DFT results

transition-state theory on optB88-vdW//r²SCAN+rVV10 (no better than guessing on published processes) gives the initial uptake of tetrakis(ethylmethylamido)hafnium after the inhibitor bis(dimethylamino)dimethylsilane (100 Pa; a full layer wherever it stays) on clean tungsten (110) versus OH-terminated amorphous SiO2 (4.1 OH/nm²) (precursor partial pressure 10 Pa) (remark: r2SCAN+rVV10 missed its lab check on sticking probabilities; first steps on ideal surfaces, not a film's selectivity; one patch of a glass that a learned potential made; the slab has a lower form; this approach missed its lab check on selectivity; uptake on SiO2 is rough; uptake on W(110) may be too high) a log10 of the relative uptake rate on W(110) versus SiO2 at 150 °C of -10.6, a log10 of the relative uptake rate on W(110) versus SiO2 at 250 °C of -8.4 and a log10 of the relative uptake rate on W(110) versus SiO2 at 350 °C of -7.0.